We ran HSE06 on V_O+N near the SiO2-on-Si(001) interface (model 3) (0.4 Å into the amorphous SiO2 from interface 1) (remark: one site in one model; shallow levels aren't counted; the defect moves or rebonds away from this site; its rebonding leaves an atom further out short of a bond) and found that its most stable defect charge state with the Fermi energy at the top of the silicon valence band is 1 e and its stable defect charge at the n-type limit of the Si gap (EF = E_CBM) is 0.00 e.